## hexagonal TiMnSb (11-20) (space group #194), d_slab = 4.5 Å
PET-OMat-S (machine-learned potential) results
surface energy: 0.84 J/m²

## monoclinic K2MoO2S2 (001) (space group #15), d_slab = 8.2 Å
r²SCAN results
surface energy: 0.17 J/m²

## tetragonal Ga4AlSb5 (100) (space group #82), d_slab = 4.8 Å
GGA-PBEsol results
surface energy: 0.79 J/m²

## hexagonal Ti6AuAs2 (10-10) (space group #189), d_slab = 12.1 Å
PET-MAD-S 1.6 (machine-learned potential) results
surface energy: 1.90 J/m²

## trigonal TlCdInBr6 (11-20) (space group #149), d_slab = 10.5 Å
HSE results
surface energy: 0.09 J/m²

## monoclinic MgHgS2 (010) (space group #8), d_slab = 9.4 Å
GGA-PBEsol results
remark: doubtful: the cell's symmetry or starting geometry may have kept it from a lower structure
surface energy: 0.43 J/m²

## tetragonal ZrV4Ru5 (110) (space group #123), d_slab = 4.2 Å
r2SCAN+D3(BJ) results
surface energy: 2.84 J/m²

## orthorhombic Zr4Co (010) (space group #72), d_slab = 6.3 Å
LDA results
remark: doubtful: it includes the strain energy of another functional's geometry
surface energy: 1.77 J/m²